monoclinic Zr₃Sn₂S₈ in C2/m was studied in HSE06 + spin-orbit coupling, where its undoped Seebeck coefficient (600 K) equals 83 μV/K and its undoped Seebeck coefficient (900 K) equals 104 μV/K. hexagonal NaHg₂O₂I in P6₂22 was studied in r2SCAN + spin-orbit coupling, where its undoped Seebeck coefficient (900 K) equals -507 μV/K. Within r2SCAN + spin-orbit coupling, monoclinic NaSb in P2₁/c (remark: The undoped crystal's own electrons and holes change the coefficient by 10 μV/K or more up to 10¹⁸ per cm³ at 600 K and up to 10¹⁹ at 900 K, and the second set's often at heavier doping and lower temperature too. Those values, of which some even have their sign reversed, hang on the gap, and on giving electrons and holes the same relaxation time. r2SCAN usually makes a gap too narrow. HSE06 gives these bands a gap of 0.89 eV) is found to have a undoped Seebeck coefficient (600 K) of -237 μV/K and a undoped Seebeck coefficient (900 K) of -166 μV/K. monoclinic AuGeP in C2 was studied in r2SCAN + spin-orbit coupling (remark: The undoped crystal's own electrons and holes change the coefficient by 10 μV/K or more up to 10¹⁸ per cm³ at 600 K and up to 10¹⁹ at 900 K, and the second set's often at heavier doping and lower temperature too. Those values hang on the gap, and on giving electrons and holes the same relaxation time. r2SCAN usually makes a gap too narrow. HSE06 gives these bands a gap of 0.57 eV), where its undoped Seebeck coefficient (best conducting, 300 K) equals 214 μV/K, its undoped Seebeck coefficient (best conducting, 600 K) equals 113 μV/K, its undoped Seebeck coefficient (best conducting, 900 K) equals 78 μV/K, its undoped Seebeck coefficient (second, 300 K) equals -560 μV/K, its undoped Seebeck coefficient (second, 600 K) equals -299 μV/K and its undoped Seebeck coefficient (second, 900 K) equals -202 μV/K.